{"compound": "NaAgCdSnO4", "space_group": "I-4", "method": "DFT-PBEsol", "remark": "without LO-TO splitting", "highest Γ-point phonon frequency [cm-1]": 618}